Within r2SCAN on r2SCAN+rVV10 geometries, a surface Cu atom (bonded to 8 Cu, and to C of the adsorbate; 0.1 Å above the adsorbate-free surface's top heavy atom; one of 4 alike) beside intact adsorbed Mo(CO)6 on bare (100)-oriented copper surface (coverage 0.99 per nm²) (remark: at best metastable, as a reacted form is lower) is found to have a ground-state q_Bader(Cu) of 0.09 e, a Bader charge on Cu in the core-hole state, including the charge of the hole of 0.54 e and a range of initial-state Cu 2p3/2 core-level shifts among like atoms (max − min) of 0.11 eV.
Within r²SCAN, the vacancy–chlorine complex (V_{Cu}–Cl_{O}) in cuprite Cu2O (charge 0) is found to have a mean Bader charge per atom for 3 Cu atoms lying 4.6 Å from the defect center of 0.55 e.